Relaxed structures from a DFT study of As on Ga's site at the P core of the perfect 60° dislocation in GaP (F-43m)

They can include metastable forms and reference structures, such as a clean host or a free molecule. Learned potentials proposed many of the starting structures, and made any amorphous part.

The defect in the dipole's cell (AsGa287P288), relaxed in r2SCAN:
576
Lattice="18.2202 -18.9769 -0.8794 21.7806 18.9769 0.4988 0 0 15.4207" pbc="T T T"
P 23.85 -0.412 -0.225
P 22.116 -3.561 0.001
Ga 17.611 -2.769 -0.015
Ga 24.332 -2.754 0.006
P 20.065 -6.722 0.145
Ga 22.281 -5.929 0.126
P 15.461 -3.608 0.067
P 19.929 -16.275 0.155
Ga 15.528 -15.426 0.241
Ga 22.218 -15.397 0.166
P 22.327 -13.025 0.212
Ga 17.883 -12.263 0.242
Ga 24.598 -12.249 0.238
P 17.912 -9.898 0.245
P 24.631 -9.857 0.216
Ga 20.125 -9.089 0.204
P 26.879 -6.635 0.191
Ga 15.632 -5.956 0.202
P 29.162 -3.286 0.176
P 15.664 -13.064 0.302
Ga 26.886 -9.055 0.255
Ga 29.132 -5.747 0.255
P 10.66 -0.652 0.27
Ga 13.527 -9.117 0.359
P 13.464 -6.788 0.361
Ga 11.174 -2.925 0.389
P 11.329 -9.89 0.482
Ga 31.615 -2.627 0.471
Ga 9.096 -6.121 0.588
P 38.88 -0.446 0.632
P 6.872 -6.772 0.693
P 9.079 -3.831 0.706
P 32.248 -0.307 0.706
Ga 34.564 0.426 0.666
Ga 4.888 -2.717 0.782
P 35.078 2.759 0.803
P 5.489 -0.369 0.937
Ga 33.127 6.774 0.923
Ga 1.182 0.334 0.953
Ga 7.888 0.361 1.011
Ga 30.914 3.819 0.964
P 30.9 6.115 1.022
P 8.55 2.681 1.112
P 28.757 3.008 1.117
Ga 28.664 9.889 1.125
Ga 10.948 3.339 1.242
P 10.904 5.796 1.215
Ga 26.503 6.803 1.197
P 13.137 9.093 1.234
P 26.462 9.126 1.217
P 24.342 5.946 1.308
Ga 13.142 6.669 1.286
P 19.868 9.064 1.331
Ga 15.389 9.876 1.306
Ga 22.084 9.863 1.308
P 22.126 12.217 1.334
P 15.439 12.268 1.311
Ga 24.344 13.026 1.301
P 15.628 2.727 1.413
Ga 17.842 3.539 1.441
Ga 24.468 3.597 1.366
P 17.697 5.908 1.361
Ga 19.913 6.701 1.358
Ga 17.706 13.025 1.355
P 17.885 15.394 1.418
P 24.475 15.369 1.356
Ga 20.164 16.193 1.428
P 13.861 -0.51 1.501
P 22.318 2.75 1.453
Ga 16.012 0.369 1.595
P 20.524 -0.422 1.678
P 27.163 -0.334 1.703
Ga 22.693 0.404 1.663
P 18.751 -3.573 1.935
Ga 20.938 -2.769 1.9
P 25.569 -3.506 1.977
Ga 14.339 -2.812 1.978
Ga 27.824 -2.65 2.032
Ga 29.077 0.872 1.956
P 16.575 -16.247 2.149
Ga 18.841 -15.447 2.091
Ga 21.209 -12.248 2.142
P 21.249 -9.874 2.132
Ga 23.486 -9.079 2.133
P 16.743 -6.746 2.13
P 23.445 -6.699 2.07
Ga 18.932 -5.934 2.065
Ga 25.681 -5.889 2.095
P 18.976 -13.07 2.153
Ga 14.609 -12.243 2.243
P 28.001 -9.906 2.2
Ga 16.814 -9.101 2.177
P 30.26 -6.61 2.213
P 14.616 -9.901 2.273
Ga 12.366 -6.026 2.307
P 12.244 -3.706 2.295
Ga 10.227 -9.149 2.432
Ga 32.548 -5.883 2.354
P 32.699 -3.495 2.407
P 10.193 -6.843 2.49
Ga 35.043 -2.755 2.471
Ga 5.821 -5.927 2.629
P 35.569 -0.422 2.583
Ga 37.864 0.39 2.566
P 5.881 -3.569 2.703
Ga 8.109 -2.945 2.66
Ga 31.366 0.7 2.676
Ga 34.115 3.646 2.75
P 34.183 5.975 2.83
P 2.202 -0.419 2.916
Ga 4.48 0.431 2.931
P 31.909 2.971 2.862
P 8.741 -0.678 2.978
P 5.037 2.761 2.993
Ga 7.39 3.493 3.031
Ga 29.808 6.845 2.973
P 29.772 9.155 3.03
Ga 27.658 3.763 3.066
P 7.48 5.889 3.051
P 27.615 6.073 3.108
Ga 9.764 6.639 3.12
Ga 12.011 9.931 3.141
P 12.19 2.62 3.205
P 14.313 5.891 3.235
Ga 23.233 6.731 3.241
P 16.519 9.078 3.241
P 23.186 9.083 3.228
Ga 25.38 9.903 3.162
P 25.407 12.24 3.212
Ga 12.617 0.246 3.318
P 25.579 2.805 3.299
Ga 14.421 3.499 3.304
P 21.042 5.916 3.29
Ga 16.549 6.696 3.276
Ga 18.758 9.862 3.258
P 18.815 12.232 3.277
Ga 21.055 13.029 3.271
P 21.243 15.391 3.336
Ga 23.495 16.213 3.308
P 19.005 2.746 3.392
Ga 21.192 3.557 3.367
P 17.191 -0.428 3.568
P 23.85 -0.412 3.631
Ga 19.365 0.392 3.568
Ga 25.982 0.481 3.585
Ga 17.61 -2.77 3.841
P 15.46 -3.609 3.925
P 22.115 -3.562 3.857
Ga 24.331 -2.754 3.861
P 19.876 -16.224 4.042
Ga 22.16 -15.412 4.045
P 20.064 -6.724 4
P 26.876 -6.644 4.046
Ga 22.28 -5.93 3.981
P 29.159 -3.29 4.031
Ga 15.534 -15.427 4.091
P 22.311 -13.038 4.073
Ga 17.886 -12.27 4.091
Ga 24.581 -12.27 4.092
P 17.914 -9.903 4.097
P 24.625 -9.873 4.07
Ga 20.125 -9.092 4.058
Ga 26.878 -9.067 4.109
Ga 15.632 -5.957 4.059
Ga 29.128 -5.753 4.11
P 10.643 -0.638 4.111
P 15.665 -13.066 4.154
Ga 13.528 -9.118 4.216
P 13.463 -6.789 4.219
Ga 11.159 -2.912 4.237
P 11.328 -9.887 4.339
Ga 31.613 -2.629 4.327
Ga 9.092 -6.112 4.441
P 6.865 -6.754 4.536
P 38.895 -0.429 4.487
Ga 34.565 0.427 4.521
P 9.063 -3.821 4.551
P 32.248 -0.308 4.561
Ga 4.96 -2.739 4.692
P 35.082 2.759 4.656
Ga 30.916 3.82 4.821
Ga 33.128 6.776 4.78
P 5.51 -0.419 4.867
Ga 7.864 0.313 4.894
Ga 1.182 0.406 4.856
P 30.901 6.117 4.879
P 8.502 2.641 4.964
P 28.759 3.008 4.972
Ga 28.661 9.903 4.973
Ga 10.921 3.326 5.09
P 10.889 5.782 5.069
Ga 13.133 6.663 5.139
Ga 26.505 6.805 5.053
P 13.134 9.088 5.089
P 26.464 9.128 5.073
Ga 24.468 3.598 5.221
P 17.7 5.913 5.216
P 24.344 5.947 5.164
Ga 19.916 6.709 5.212
P 19.874 9.074 5.186
Ga 15.389 9.877 5.159
Ga 22.09 9.878 5.162
P 22.139 12.238 5.19
P 15.445 12.27 5.165
Ga 17.716 13.032 5.207
Ga 24.354 13.057 5.152
P 24.519 15.412 5.228
P 15.629 2.728 5.269
P 22.32 2.75 5.308
Ga 17.843 3.542 5.296
P 17.907 15.401 5.267
Ga 20.195 16.206 5.274
P 13.856 -0.509 5.354
Ga 16.008 0.369 5.449
P 20.524 -0.422 5.534
Ga 22.693 0.404 5.518
P 27.163 -0.335 5.558
P 18.752 -3.575 5.79
P 25.568 -3.508 5.831
Ga 14.33 -2.811 5.831
Ga 20.938 -2.769 5.755
Ga 29.077 0.872 5.811
P 23.444 -6.704 5.924
Ga 18.932 -5.936 5.92
Ga 25.68 -5.892 5.949
Ga 27.822 -2.652 5.886
P 16.56 -16.239 6.015
Ga 18.809 -15.42 5.982
P 18.967 -13.054 6.021
Ga 21.204 -12.249 6.002
P 21.247 -9.876 5.989
Ga 16.817 -9.107 6.033
Ga 23.484 -9.086 5.987
P 16.744 -6.751 5.986
Ga 14.614 -12.246 6.1
P 14.618 -9.904 6.128
P 27.999 -9.911 6.054
P 30.262 -6.612 6.066
P 12.231 -3.7 6.146
Ga 12.36 -6.021 6.16
Ga 32.551 -5.883 6.207
Ga 10.223 -9.142 6.287
P 10.186 -6.835 6.346
P 32.707 -3.494 6.258
Ga 35.056 -2.752 6.32
P 35.576 -0.418 6.437
Ga 37.871 0.395 6.426
Ga 5.832 -5.954 6.5
Ga 8.123 -2.958 6.532
Ga 31.366 0.7 6.53
P 5.911 -3.614 6.601
Ga 34.122 3.645 6.606
P 31.914 2.97 6.716
P 34.186 5.974 6.685
P 2.207 -0.41 6.785
Ga 4.497 0.417 6.815
Ga 29.807 6.854 6.827
P 8.744 -0.692 6.853
P 5.026 2.753 6.852
Ga 7.375 3.483 6.885
Ga 27.659 3.763 6.92
P 7.474 5.88 6.906
P 29.767 9.166 6.883
P 27.617 6.073 6.963
Ga 9.758 6.633 6.975
Ga 12.009 9.929 6.996
Ga 25.378 9.909 7.014
P 12.178 2.616 7.054
P 14.309 5.889 7.088
P 21.043 5.918 7.143
Ga 16.547 6.696 7.129
Ga 23.234 6.734 7.094
P 16.519 9.079 7.094
P 23.186 9.087 7.081
Ga 18.759 9.865 7.113
P 18.818 12.235 7.131
P 25.407 12.248 7.063
Ga 21.059 13.035 7.127
Ga 12.612 0.244 7.173
P 19.006 2.747 7.246
P 25.579 2.805 7.154
Ga 14.414 3.498 7.155
Ga 21.193 3.558 7.221
P 21.249 15.397 7.192
Ga 23.497 16.229 7.172
P 17.187 -0.428 7.423
Ga 19.363 0.392 7.423
Ga 25.983 0.481 7.44
P 23.851 -0.412 7.485
P 22.115 -3.562 7.711
Ga 17.608 -2.769 7.694
Ga 24.331 -2.755 7.715
Ga 22.28 -5.93 7.835
P 15.458 -3.608 7.776
P 19.877 -16.225 7.906
Ga 22.161 -15.414 7.906
P 22.311 -13.039 7.931
Ga 24.581 -12.271 7.946
P 24.625 -9.874 7.924
Ga 20.125 -9.093 7.915
P 20.065 -6.725 7.855
P 26.876 -6.644 7.899
Ga 15.631 -5.957 7.911
P 29.16 -3.29 7.884
Ga 15.534 -15.427 7.965
P 15.666 -13.066 8.017
Ga 17.886 -12.271 7.965
P 17.914 -9.904 7.96
Ga 26.878 -9.068 7.963
Ga 29.128 -5.754 7.962
P 10.645 -0.644 7.974
Ga 13.528 -9.117 8.069
P 13.462 -6.787 8.07
Ga 11.162 -2.915 8.103
P 11.328 -9.888 8.19
Ga 31.613 -2.629 8.177
Ga 9.091 -6.112 8.305
P 38.895 -0.43 8.347
P 6.866 -6.759 8.414
P 9.065 -3.822 8.431
P 32.249 -0.308 8.413
Ga 34.565 0.427 8.375
P 35.083 2.759 8.517
Ga 4.96 -2.741 8.561
Ga 33.128 6.776 8.632
Ga 1.183 0.406 8.725
Ga 30.916 3.821 8.672
P 30.901 6.118 8.729
P 5.51 -0.421 8.768
Ga 7.859 0.312 8.759
P 8.502 2.639 8.817
P 28.759 3.008 8.826
Ga 28.662 9.899 8.838
Ga 10.92 3.326 8.942
P 10.889 5.782 8.923
Ga 26.504 6.805 8.906
P 13.134 9.088 8.943
P 26.464 9.127 8.924
P 24.343 5.946 9.017
Ga 13.133 6.662 8.993
P 19.874 9.074 9.04
Ga 15.389 9.877 9.013
Ga 22.09 9.878 9.016
P 22.138 12.238 9.045
P 15.445 12.27 9.018
Ga 24.353 13.057 9.006
P 15.629 2.728 9.12
Ga 17.843 3.541 9.149
Ga 24.468 3.598 9.075
P 17.7 5.912 9.069
Ga 19.916 6.708 9.066
Ga 17.716 13.032 9.061
P 17.906 15.401 9.121
P 24.518 15.412 9.085
Ga 20.194 16.206 9.13
P 13.851 -0.509 9.212
P 22.319 2.75 9.163
Ga 16.005 0.368 9.305
P 20.525 -0.423 9.388
P 27.164 -0.334 9.412
Ga 22.694 0.404 9.372
P 18.751 -3.574 9.643
Ga 20.938 -2.77 9.609
P 25.57 -3.506 9.685
Ga 14.336 -2.81 9.687
Ga 27.824 -2.65 9.74
Ga 29.079 0.872 9.663
P 21.249 -9.876 9.846
Ga 23.486 -9.08 9.84
P 16.743 -6.746 9.84
P 23.445 -6.7 9.777
Ga 18.931 -5.934 9.774
Ga 25.681 -5.889 9.802
P 16.576 -16.248 9.882
Ga 18.843 -15.449 9.873
P 18.977 -13.071 9.889
Ga 21.209 -12.25 9.863
P 28.001 -9.906 9.908
Ga 16.814 -9.101 9.889
P 30.261 -6.61 9.92
Ga 14.609 -12.243 9.956
P 14.616 -9.901 9.982
Ga 12.364 -6.025 10.016
P 12.242 -3.704 10.003
Ga 10.227 -9.15 10.141
Ga 32.548 -5.884 10.059
P 32.699 -3.495 10.11
P 10.193 -6.844 10.2
Ga 35.043 -2.755 10.17
P 35.569 -0.422 10.29
Ga 37.862 0.389 10.285
Ga 5.819 -5.938 10.371
Ga 8.099 -2.952 10.403
Ga 31.367 0.7 10.383
P 5.877 -3.585 10.498
Ga 34.115 3.646 10.462
P 34.183 5.975 10.54
P 31.909 2.971 10.57
P 8.718 -0.682 10.731
P 2.201 -0.42 10.653
Ga 4.482 0.425 10.703
P 5.04 2.758 10.713
Ga 7.391 3.492 10.741
Ga 29.808 6.844 10.681
P 29.772 9.153 10.738
Ga 27.658 3.762 10.775
P 7.48 5.888 10.761
P 27.615 6.072 10.817
Ga 9.765 6.639 10.831
Ga 12.011 9.931 10.85
P 12.188 2.621 10.904
P 14.313 5.89 10.941
Ga 23.233 6.73 10.947
P 16.519 9.077 10.948
P 23.185 9.081 10.934
Ga 25.379 9.9 10.866
P 25.404 12.238 10.914
Ga 12.605 0.249 11.031
P 25.578 2.805 11.008
Ga 14.422 3.498 11.007
P 21.042 5.915 10.997
Ga 16.549 6.695 10.983
Ga 18.758 9.861 10.968
P 18.814 12.231 10.985
Ga 21.054 13.029 10.983
P 21.242 15.391 11.047
Ga 23.493 16.215 11.034
P 19.005 2.746 11.1
Ga 21.192 3.556 11.075
P 17.189 -0.428 11.277
P 23.851 -0.412 11.34
Ga 19.364 0.392 11.277
Ga 25.983 0.481 11.295
Ga 17.611 -2.769 11.55
P 15.461 -3.607 11.632
P 22.116 -3.562 11.566
Ga 24.332 -2.754 11.57
P 20.064 -6.722 11.709
Ga 22.281 -5.929 11.69
P 29.162 -3.285 11.739
P 19.933 -16.275 11.792
Ga 15.528 -15.427 11.814
Ga 22.223 -15.4 11.788
P 22.329 -13.026 11.792
Ga 17.883 -12.263 11.814
Ga 24.598 -12.248 11.801
P 17.912 -9.898 11.812
P 24.631 -9.857 11.777
Ga 20.125 -9.089 11.769
Ga 26.886 -9.054 11.816
P 26.88 -6.634 11.754
Ga 15.632 -5.956 11.767
Ga 29.132 -5.747 11.817
P 10.634 -0.648 11.829
P 15.664 -13.065 11.869
Ga 13.528 -9.118 11.925
P 13.464 -6.789 11.926
P 11.329 -9.89 12.047
Ga 11.164 -2.918 11.951
Ga 31.616 -2.627 12.033
Ga 9.096 -6.124 12.155
P 38.878 -0.446 12.2
Ga 34.564 0.426 12.23
P 6.872 -6.776 12.259
P 9.076 -3.834 12.273
P 32.248 -0.307 12.269
P 35.078 2.759 12.37
Ga 4.888 -2.723 12.471
Ga 30.915 3.819 12.529
Ga 33.127 6.774 12.488
Ga 1.179 0.336 12.623
P 30.9 6.115 12.587
P 5.5 -0.367 12.703
Ga 7.889 0.367 12.655
P 8.551 2.685 12.674
P 28.757 3.008 12.682
Ga 28.664 9.886 12.687
Ga 10.95 3.343 12.795
P 10.904 5.798 12.779
Ga 13.143 6.669 12.846
Ga 26.503 6.802 12.761
P 13.137 9.093 12.797
P 26.462 9.125 12.779
Ga 24.467 3.597 12.931
P 17.696 5.908 12.924
P 24.342 5.945 12.872
Ga 19.913 6.701 12.92
P 19.868 9.064 12.895
Ga 15.389 9.876 12.867
Ga 22.084 9.864 12.869
P 22.125 12.218 12.901
P 15.439 12.268 12.872
Ga 17.706 13.025 12.913
Ga 24.344 13.028 12.856
P 15.628 2.726 12.976
P 22.318 2.749 13.018
Ga 17.841 3.538 13.004
P 17.885 15.393 12.971
P 24.471 15.37 12.956
Ga 20.165 16.193 12.977
P 13.854 -0.511 13.062
P 20.525 -0.423 13.243
Ga 16.007 0.367 13.157
Ga 22.694 0.404 13.228
P 27.163 -0.334 13.268
P 18.752 -3.573 13.499
P 25.57 -3.505 13.542
Ga 14.337 -2.811 13.541
Ga 20.939 -2.769 13.465
Ga 29.077 0.872 13.521
P 23.446 -6.698 13.634
Ga 18.932 -5.933 13.629
Ga 27.825 -2.65 13.596
P 16.57 -16.245 13.725
Ga 18.832 -15.434 13.691
P 18.974 -13.061 13.731
Ga 21.207 -12.24 13.712
P 21.249 -9.869 13.699
Ga 16.814 -9.1 13.743
Ga 23.487 -9.079 13.697
P 16.743 -6.746 13.695
Ga 25.682 -5.888 13.659
Ga 14.609 -12.243 13.81
P 14.617 -9.901 13.838
P 28.024 -9.868 13.765
P 30.269 -6.595 13.776
Ga 12.365 -6.026 13.87
Ga 32.555 -5.876 13.917
P 12.242 -3.705 13.855
Ga 10.226 -9.151 13.997
P 32.705 -3.489 13.969
Ga 35.049 -2.752 14.031
P 10.194 -6.846 14.055
P 35.57 -0.419 14.147
Ga 37.862 0.39 14.136
Ga 5.825 -5.969 14.209
Ga 8.124 -2.961 14.239
Ga 31.366 0.699 14.241
P 5.912 -3.627 14.312
Ga 34.114 3.645 14.316
P 31.909 2.97 14.426
P 34.183 5.974 14.395
P 2.096 -0.692 14.486
As 4.349 0.648 14.535
Ga 29.807 6.844 14.538
P 8.769 -0.697 14.564
P 5.268 2.905 14.57
Ga 7.529 3.626 14.601
Ga 27.657 3.762 14.631
P 7.542 5.984 14.617
P 29.771 9.154 14.595
P 27.614 6.072 14.673
Ga 9.81 6.695 14.687
Ga 25.377 9.898 14.724
Ga 12.028 9.954 14.706
P 12.188 2.619 14.766
P 14.307 5.885 14.799
Ga 16.542 6.685 14.84
Ga 23.232 6.729 14.804
P 16.505 9.062 14.805
P 23.183 9.08 14.791
Ga 18.74 9.834 14.823
P 18.775 12.192 14.841
P 25.401 12.234 14.772
Ga 21.004 12.958 14.837
Ga 12.623 0.247 14.888
P 25.578 2.805 14.864
Ga 14.419 3.496 14.866
Ga 21.191 3.555 14.932
P 21.041 5.915 14.854
P 21.119 15.294 14.903
Ga 23.315 16.066 14.881
P 19.004 2.745 14.956
P 17.189 -0.428 15.132
Ga 19.364 0.392 15.132
Ga 25.982 0.481 15.151
